Calculated properties

| Crystal | Functional | Remark | Distance to the nearest Re atom (at the easiest hop's saddle) [Å] | Height above the clean surface's outermost atom (at the easiest hop's saddle) [Å] | Bader charge (at the easiest hop's saddle) [e] | Magnitude of its Hirshfeld spin moment (at the easiest hop's saddle) [μB] |
|---|---|---|---|---|---|---|
| individual Cr atom on the (0001) surface of Re | r²SCAN+rVV10 | functionals disagree on its spin | 2.58 | 2.16 | 0.52 | 4.24 |